First-principles data

Compound, Symmetry, Theory, Result
Cu₄La₃SbO₄S₂Se₂, I4mm, HSE, theoretical bandgap 2.58 eV
Ga₂PSb, C2/m, GGA-PBEsol, average volume per atom 19.7 Å³ per atom